{"formula": "GaN (wurtzite), Mg content 4.17% and Ta content 2.08% of cation sites", "case": "stress-free, one quasi-random Ga45Mg2TaN48 cell, uniform polarization reversal through the layered hexagonal structure", "xc": "DFT-LDA", "remark": "the same calculation in r2SCAN+rVV10 missed its lab check; real films switch at far lower fields", "forward-switching intrinsic E_c, from the steepest gradient of the energy–polarization path [MV/cm]": 37.2, "E_c (intrinsic, max. path slope, backward) [MV/cm]": 37.4}
{"formula": "O-deficient orthorhombic Pca2_1 Hf₀.₅Zr₀.₅O₂ with uncompensated vacancies on 1.56% of the O sites", "case": "(111) film at +2% biaxial strain, one quasi-random Hf16Zr16O63 cell, uniform polarization reversal with oxygen crossing the cation planes, through Pbcm", "xc": "r²SCAN+rVV10", "remark": "this method missed its lab check; real films switch at far lower fields", "forward-switching intrinsic E_c, from the steepest gradient of the energy–polarization path [MV/cm]": 15.5, "E_c (intrinsic, max. path slope, backward) [MV/cm]": 16.1}
{"formula": "Hf₀.₅Zr₀.₅O₂ (polar orthorhombic Pca2₁) doped with Er on 6.25% of the cation sublattice and charge-balanced by vacancies on 1.56% of O sites", "case": "(111) film at 0% biaxial strain, one quasi-random Hf15Zr15Er2O63 cell, uniform polarization reversal with oxygen crossing the cation planes, through Pbcm", "xc": "r2SCAN meta-GGA", "remark": "the same calculation in r2SCAN+rVV10 missed its lab check; real films switch at far lower fields", "forward-switching intrinsic E_c, from the steepest gradient of the energy–polarization path [MV/cm]": 18.3, "E_c (intrinsic, max. path slope, backward) [MV/cm]": 17.3}
{"formula": "Ce-substituted Pca2₁ HfO₂, 12.5% of cation sites", "case": "(111) film at -2% biaxial strain, one quasi-random Hf28Ce4O64 cell, uniform polarization reversal with the polar and spacer layers swapping roles", "xc": "r²SCAN+rVV10", "remark": "this method missed its lab check; real films switch at far lower fields", "forward-switching intrinsic E_c, from the steepest gradient of the energy–polarization path [MV/cm]": 10.4, "E_c (intrinsic, max. path slope, backward) [MV/cm]": 8.7}
{"formula": "polar orthorhombic (Pca21) Hf0.5Zr0.5O2 with Ge on 3.12% of the cation sites and Ce on 3.12% of the cation sites", "case": "stress-free, one quasi-random Hf15Zr15GeCeO64 cell, uniform polarization reversal through the tetragonal structure", "xc": "DFT (PBEsol)", "remark": "the same calculation in r2SCAN+rVV10 missed its lab check; real films switch at far lower fields", "forward-switching intrinsic E_c, from the steepest gradient of the energy–polarization path [MV/cm]": 11.5, "E_c (intrinsic, max. path slope, backward) [MV/cm]": 9.6}
{"formula": "polar orthorhombic (Pca21) ZrO₂ with Sr on 3.12% of the cation sites and W on 3.12% of the cation sites", "case": "stress-free, one quasi-random Zr30SrWO64 cell, uniform polarization reversal with oxygen crossing the cation planes, through Pbcm", "xc": "r²SCAN+rVV10", "remark": "this method missed its lab check; real films switch at far lower fields", "forward-switching intrinsic E_c, from the steepest gradient of the energy–polarization path [MV/cm]": 14.0, "E_c (intrinsic, max. path slope, backward) [MV/cm]": 15.0}
{"formula": "GaN (wurtzite), Ca content 16.7% and Zr content 16.7% of cation sites", "case": "(0001) film at -2% biaxial strain, one quasi-random Ga32Ca8Zr8N48 cell, uniform polarization reversal through the layered hexagonal structure", "xc": "r²SCAN+rVV10", "remark": "this method missed its lab check; real films switch at far lower fields", "forward-switching intrinsic E_c, from the steepest gradient of the energy–polarization path [MV/cm]": 31.2, "E_c (intrinsic, max. path slope, backward) [MV/cm]": 35.6}
{"formula": "polar orthorhombic (Pca21) ZrO2 with Sc on 12.5% of the cation sites and compensating vacancies on 3.12% of the O sites", "case": "(001) film at +2% biaxial strain, one quasi-random Zr28Sc4O62 cell, uniform polarization reversal through the tetragonal structure", "xc": "DFT-LDA", "remark": "the same calculation in r2SCAN+rVV10 missed its lab check; the polar phase is strongly distorted; probably an upper bound; the tetragonal structure is distorted; real films switch at far lower fields", "forward-switching intrinsic E_c, from the steepest gradient of the energy–polarization path [MV/cm]": 6.4, "E_c (intrinsic, max. path slope, backward) [MV/cm]": 5.4}
{"formula": "Hf₀.₇₅Zr₀.₂₅O₂ (polar orthorhombic Pca2₁) doped with Ga on 6.25% of the cation sublattice and charge-balanced by vacancies on 1.56% of O sites", "case": "stress-free, one quasi-random Hf23Zr7Ga2O63 cell, uniform polarization reversal through the tetragonal structure", "xc": "r2SCAN meta-GGA", "remark": "the same calculation in r2SCAN+rVV10 missed its lab check; the tetragonal structure is distorted; real films switch at far lower fields", "forward-switching intrinsic E_c, from the steepest gradient of the energy–polarization path [MV/cm]": 9.4, "E_c (intrinsic, max. path slope, backward) [MV/cm]": 6.6}
{"formula": "ZrO₂ in the polar orthorhombic Pca2_1 phase", "case": "(011) film at +1% biaxial strain, uniform polarization reversal with oxygen crossing the cation planes, through Pbcm", "xc": "DFT-LDA", "remark": "the same calculation in r2SCAN+rVV10 missed its lab check; real films switch at far lower fields", "forward-switching intrinsic E_c, from the steepest gradient of the energy–polarization path [MV/cm]": 14.6, "E_c (intrinsic, max. path slope, backward) [MV/cm]": 14.6}
{"formula": "HfO₂ (polar orthorhombic Pca2₁) doped with Sc on 12.5% of the cation sublattice and charge-balanced by vacancies on 3.12% of O sites", "case": "(001) film at 0% biaxial strain, one quasi-random Hf28Sc4O62 cell, uniform polarization reversal through the tetragonal structure", "xc": "r²SCAN+rVV10", "remark": "this method missed its lab check; the tetragonal structure is distorted; real films switch at far lower fields", "forward-switching intrinsic E_c, from the steepest gradient of the energy–polarization path [MV/cm]": 14.7, "E_c (intrinsic, max. path slope, backward) [MV/cm]": 12.3}
{"formula": "Se-substituted polar orthorhombic HfO₂ (Pca2_1) with Se on 3.12% of the anion sites", "case": "stress-free, Hf32O62Se2 cell, uniform polarization reversal with the polar and spacer layers swapping roles", "xc": "r2SCAN meta-GGA", "remark": "the same calculation in r2SCAN+rVV10 missed its lab check; real films switch at far lower fields", "forward-switching intrinsic E_c, from the steepest gradient of the energy–polarization path [MV/cm]": 16.4, "E_c (intrinsic, max. path slope, backward) [MV/cm]": 16.9}
{"formula": "polar Pca2₁ Hf₀.₅Zr₀.₅O₂ with cation-site Al and anion-site H fractions of 6.25% and 3.12% respectively", "case": "stress-free, one quasi-random Hf15Zr15Al2O62H2 cell, uniform polarization reversal with oxygen crossing the cation planes, through Pbcm", "xc": "r2SCAN meta-GGA", "remark": "the same calculation in r2SCAN+rVV10 missed its lab check; real films switch at far lower fields", "forward-switching intrinsic E_c, from the steepest gradient of the energy–polarization path [MV/cm]": 17.5, "E_c (intrinsic, max. path slope, backward) [MV/cm]": 16.2}
{"formula": "polar Pca2₁ ZrO₂ with cation-site La and anion-site Cl fractions of 3.12% and 1.56% respectively", "case": "stress-free, one quasi-random Zr31LaO63Cl cell, uniform polarization reversal through the tetragonal structure", "xc": "r2SCAN meta-GGA", "remark": "the same calculation in r2SCAN+rVV10 missed its lab check; real films switch at far lower fields", "forward-switching intrinsic E_c, from the steepest gradient of the energy–polarization path [MV/cm]": 11.1, "E_c (intrinsic, max. path slope, backward) [MV/cm]": 9.8}
{"formula": "AlN (wurtzite), Mg content 8.33% and Hf content 8.33% of cation sites", "case": "(0001) film at -2% biaxial strain, one quasi-random Al40Mg4Hf4N48 cell, uniform polarization reversal through the layered hexagonal structure", "xc": "DFT-LDA", "remark": "the same calculation in r2SCAN+rVV10 missed its lab check; real films switch at far lower fields", "forward-switching intrinsic E_c, from the steepest gradient of the energy–polarization path [MV/cm]": 37.1, "E_c (intrinsic, max. path slope, backward) [MV/cm]": 36.2}
{"formula": "ZrO₂ (polar orthorhombic Pca2₁) doped with Mg on 6.25% of the cation sublattice and charge-balanced by vacancies on 3.12% of O sites", "case": "(001) film at +2% biaxial strain, one quasi-random Zr30Mg2O62 cell, uniform polarization reversal through the tetragonal structure", "xc": "r²SCAN+rVV10", "remark": "this method missed its lab check; the tetragonal structure is distorted; real films switch at far lower fields", "forward-switching intrinsic E_c, from the steepest gradient of the energy–polarization path [MV/cm]": 5.1, "E_c (intrinsic, max. path slope, backward) [MV/cm]": 5.1}
{"formula": "wurtzite AlN:Mg,Hf (25 cation% Mg, 25 cation% Hf, substituted as whole cation columns along c)", "case": "stress-free, Al24Mg12Hf12N48 cell, uniform polarization reversal through the layered hexagonal structure", "xc": "DFT-LDA", "remark": "the same calculation in r2SCAN+rVV10 missed its lab check; real films switch at far lower fields", "forward-switching intrinsic E_c, from the steepest gradient of the energy–polarization path [MV/cm]": 6.1, "E_c (intrinsic, max. path slope, backward) [MV/cm]": 6.2}